H-terminated Si(100)-(2×1) (initially one H per dimer atom) with 1.7 H atoms per nm² replaced by F, recoil ejection of SiF from the surface, 1.18 nm² cell, 0 K, one simulation of a 8.683 eV kick along the outward normal to the whole SiF unit, which is anchored by 3 Si-Si bonds and whose Si sits 1.51 Å below the top atom; r²SCAN molecular dynamics; SiF kinetic energy perpendicular to the surface at 101.8 fs 0.99 eV; SiF kinetic energy perpendicular to the surface at 128.8 fs 0.71 eV